CoFeSi in P-62m, (10-11) surface plane | DFT (r2SCAN) | E_vac − EF: 4.48 eV
Nb2TaLiN4 in Pmma, (201) surface plane | DFT (r2SCAN) | E_vac − EF: 3.14 eV
YThCrCoSi4 in Pmmn, (101) surface | DFT (r2SCAN) | E_vac − EF: 3.14 eV
Ni2Nb3Si3 in Cmcm, (131) surface plane, no spin | DFT (r2SCAN) | E_vac − EF: 4.61 eV
TiMo2Fe2Ru4Zn2Sb in I4/mmm, (101) surface | DFT (r2SCAN) | E_vac − EF: 4.55 eV
PbMgCa in Pnma, (100) surface plane | DFT (r2SCAN) | E_vac − EF: 2.25 eV
Nb4TiTe8 in P6_3/mmc, (0001) surface plane | r2SCAN+rVV10 | E_vac − EF: 3.82 eV
ZnIr3U2 in P6_3/mmc, (10-10) surface plane | DFT (r2SCAN) | E_vac − EF: 4.17 eV
Pd7B3 in P6_3mc, (21-30) surface plane | DFT (r2SCAN) | E_vac − EF: 4.77 eV
Fe5Co2Al7 in P2/m, (102) surface | DFT (r2SCAN) | E_vac − EF: 4.40 eV
TcKAs in P4/nmm, (001) surface plane | r2SCAN+rVV10 | E_vac − EF: 1.99 eV
BeCo2 in I4/mmm, (110) surface plane | DFT (r2SCAN) | E_vac − EF: 4.75 eV